Calculated properties

At the AM05+SOC level, half-Heusler MgAuSn [F-43m] shows a D(E) averaged from about 0.2 eV below to about 0.2 eV above E$_{F}$ of 0.340 states/eV per atom and a ⟨v$_{F}$⟩ of 9.540 10⁵ m/s.
According to r2SCAN, hexagonal NaScTe$_{2}$ [P6$_{3}$/mmc, No. 194] has a ρ$_{calc}$ of 4.553 g/cc, a mean nearest-neighbor separation of 3.024 Å, a unit-cell edge length a of 4.220 Å, a c-axis length of 15.28 Å and an average distance from the Na site to its 6 nearest neighbors of 3.259 Å.
At the BEEF-vdW level, trigonal PtSn$_{2}$S$_{5}$Se [P3m1, No. 156] (remark: doubtful: it relaxed to a cell whose proportions differ from the given one's by over 8%) shows an average electron effective mass of 0.60 m_0.
At the PET-OMat-S (machine-learned potential) level, In5N3Sb2 [R-3m] shows a G$_{VRH}$ of 22.21 GPa, an isotropic Young's modulus in the Voigt–Reuss–Hill (VRH) scheme of 60.21 GPa, an elastic modulus C$_{11}$ of 130.6 GPa, an elastic modulus C$_{12}$ of 68.26 GPa, an elastic modulus C$_{13}$ of 35.76 GPa and an elastic modulus C$_{33}$ of 100.9 GPa.